Calculated properties

| compound | system | theory | remark | result |
|---|---|---|---|---|
| OH-terminated amorphous SiO2 (4.1 OH nm⁻²) | Cl atom (bonded to Mo; one of 4 alike) of intact adsorbed MoOCl4, coverage 0.69 per nm² | HSE06 ΔSCF on r2SCAN+rVV10 geometries | not checked against measurements; one small patch, and a learned potential made the glass; the surface is metastable, as it has a lower form | chemical shift ΔE_b of the chlorine 2p3/2 binding energy relative to chlorine bonded to molybdenum in MoOCl4 vapour -1.01 eV |
| fluorinated monoclinic HfO2(-111), with 18.3 F per nm² | Cl atom (bonded to Hf; one of 3 alike) of intact adsorbed HfCl4, coverage 0.76 per nm² | PBEsol ΔSCF on r2SCAN+rVV10 geometries | not checked against measurements; the surface is metastable, as it has a lower form; partly dissociated, with a bond stretched by over 18%; a bond of the surface opens | chemical shift ΔE_b of the chlorine 2p3/2 binding energy relative to chlorine bonded to hafnium in HfCl4 vapour -1.33 eV |
| Si(100)-(2×1), with one OH and one H on each dimer, and every OH on the same side of the row | Cl atom (bonded to Hf; one of 4 alike) of intact adsorbed HfCl4, coverage 0.85 per nm² | r2SCAN ΔSCF on r2SCAN+rVV10 geometries | not checked against measurements | chemical shift ΔE_b of the chlorine 2p3/2 binding energy relative to chlorine bonded to hafnium in HfCl4 vapour -3.17 eV; Cl 2p3/2 XPS shift due to initial-state effects, relative to Hf-bound Cl in HfCl4 vapor -1.66 eV; core-hole screening part of the Cl 2p3/2 CLS relative to Cl bonded to Hf in an isolated HfCl4 molecule -1.51 eV |
| β-Si3N4(0001) surface with 6.0 NH2 and 6.0 NH groups per nm² | Cl atom (in Cl3Hf; bonded to Hf) of the adsorbed product of the step N-H* + HfCl4 → N-HfCl3* + HCl, coverage 0.67 per nm² | r2SCAN ΔSCF on r2SCAN+rVV10 geometries | not checked against measurements; the product may have lower forms | chemical shift ΔE_b of the chlorine 2p3/2 binding energy relative to chlorine bonded to hafnium in HfCl4 vapour -4.00 eV; Cl 2p3/2 XPS shift due to initial-state effects, relative to Hf-bound Cl in HfCl4 vapor -2.87 eV; core-hole screening part of the Cl 2p3/2 CLS relative to Cl bonded to Hf in an isolated HfCl4 molecule -1.13 eV |
| bare Rh(111) | Cl atom (in Cl3Si; bonded to Si, and to Rh of the surface; one of 2 alike) of reacted SiCl4 (split into Cl3Si (on Rh) and Cl (on Rh)), coverage 1.01 per nm² | PBEsol ΔSCF on r2SCAN+rVV10 geometries | not checked against measurements; other products may be lower | Cl 2p3/2 binding energy plus the adsorbate-free surface's work function minus the 2p3/2 binding energy of Cl bonded to Si in gaseous SiCl4 -2.34 eV |
| OH-terminated amorphous Al2O3 (7.2 OH nm⁻²) | Cl atom (bonded to Si; one of 2 alike) of intact adsorbed SiHCl3, coverage 0.90 per nm² | PBEsol ΔSCF on r2SCAN+rVV10 geometries | not checked against measurements; one small patch, and a learned potential made the glass; the surface is metastable, as it has a lower form; at best metastable, as a reacted form is lower; a bond of the surface opens | chemical shift ΔE_b of the chlorine 2p3/2 binding energy relative to chlorine bonded to silicon in SiHCl3 vapour -1.79 eV |
| half-monolayer (2×1) phase of O in triply coordinated sites on Mo(110) | Cl atom (bonded to Ta; Cl-Ta 2.26 Å; one of 2 alike) of intact adsorbed TaCl5, coverage 0.89 per nm² | r2SCAN ΔSCF on r2SCAN+rVV10 geometries | not checked against measurements; at best metastable, as a reacted form is lower | shift in chlorine 2p3/2 binding energy, referred to the vacuum level by adding the adsorbate-free surface's work function, from that of Ta-bonded Cl lying 2.32 Å from its heavy neighbor in TaCl5 vapor -1.54 eV; initial-state part of the Cl 2p3/2 shift (relative to Cl bonded to Ta in gaseous TaCl5, 2.32 Å from its heavy neighbour, after adding the adsorbate-free surface's work function) 0.74 eV; final-state (screening) part of the Cl 2p3/2 shift (relative to Cl bonded to Ta in gaseous TaCl5, 2.32 Å from its heavy neighbour, after adding the adsorbate-free surface's work function) -2.28 eV |
| clean RuAl(110) | Cl atom (in Cl4Mo; bonded to Mo, and to Al and Ru of the surface) of reacted MoCl5 (split into Cl4Mo (on Al and Ru) and Cl (on Al and Ru)), coverage 1.00 per nm² | r2SCAN ΔSCF on r2SCAN+rVV10 geometries | not checked against measurements; other products may be lower | Cl 2p3/2 binding energy plus the adsorbate-free surface's work function minus the 2p3/2 binding energy of Cl bonded to H in gaseous HCl -3.86 eV; initial-state contribution to the Cl 2p3/2 core-level shift relative to Cl bonded to H in gas-phase HCl, with the work function of the adsorbate-free surface added 0.39 eV; final-state term of ΔBE(Cl 2p3/2) vs. Cl bonded to H in gas-phase HCl, after adding the work function Φ of the adsorbate-free surface -4.25 eV |
| Ru(0001)-p(2×2)-O (θ = 1/4, hcp sites) | Cl atom (bonded to Ti) of intact adsorbed TiCl4, coverage 0.99 per nm² | r2SCAN ΔSCF on r2SCAN+rVV10 geometries | not checked against measurements; partly dissociated, with a bond stretched by over 18%; at best metastable, as a reacted form is lower; a bond of the surface opens | Cl 2p3/2 binding energy plus the adsorbate-free surface's work function minus the 2p3/2 binding energy of Cl bonded to Ti in gaseous TiCl4 -3.03 eV; initial-state contribution to the Cl 2p3/2 core-level shift relative to Cl bonded to Ti in gas-phase TiCl4, with the work function of the adsorbate-free surface added -1.08 eV; final-state term of ΔBE(Cl 2p3/2) vs. Cl bonded to Ti in gas-phase TiCl4, after adding the work function Φ of the adsorbate-free surface -1.95 eV |
| pristine (010) facet of Pnma NiSi (smallest lattice constant b) | Cl atom (bonded to Zr, and to Ni of the surface) of intact adsorbed ZrCl4, coverage 0.89 per nm² | RPBE ΔSCF on r2SCAN+rVV10 geometries | not checked against measurements; the thin slab distorts; the surface is metastable, as it has a lower form; a bond of the surface opens | Cl 2p3/2 binding energy plus the adsorbate-free surface's work function minus the 2p3/2 binding energy of Cl bonded to Zr in gaseous ZrCl4 -2.77 eV |
| OH-terminated amorphous InGaZnO4 (6.9 OH nm⁻²) | Cl atom (in Cl4Ta; bonded to Ta) of reacted TaCl5 (split into Cl4Ta (on In and O) and Cl (on Ga)), coverage 0.86 per nm² | r2SCAN ΔSCF on r2SCAN+rVV10 geometries | not checked against measurements; one small patch, and a learned potential made the glass; the surface is metastable, as it has a lower form; other products may be lower | chemical shift ΔE_b of the Cl 2p3/2 photoelectron line against its mean position for the different Ta-bonded Cl atoms in TaCl5 vapour -3.00 eV; initial-state part of the Cl 2p3/2 shift (relative to Cl bonded to Ta in gaseous TaCl5, the mean over its unlike such atoms) -2.09 eV; final-state (screening) part of the Cl 2p3/2 shift (relative to Cl bonded to Ta in gaseous TaCl5, the mean over its unlike such atoms) -0.91 eV |
| (2×2) phase of fcc-site O on Ir(111) at 1/4 ML coverage | Cl atom (in Cl4Ta; bonded to Ta, and to Ir of the surface; Cl-Ta 2.56 Å, Cl-surface Ir 2.40 Å; one of 2 alike) of reacted TaCl5 (split into Cl4Ta (on Ir and O) and Cl (on Ir)), coverage 0.98 per nm² | r2SCAN ΔSCF on r2SCAN+rVV10 geometries | not checked against measurements; other products may be lower | Cl 2p3/2 BE shift (adsorbate-free surface's work function added, ref. average of the inequivalent Ta-bonded Cl atoms in TaCl5 gas) -2.24 eV; initial-state part of the Cl 2p3/2 shift (relative to Cl bonded to Ta in gaseous TaCl5, the mean over its unlike such atoms, after adding the adsorbate-free surface's work function) 0.24 eV; final-state (screening) part of the Cl 2p3/2 shift (relative to Cl bonded to Ta in gaseous TaCl5, the mean over its unlike such atoms, after adding the adsorbate-free surface's work function) -2.48 eV |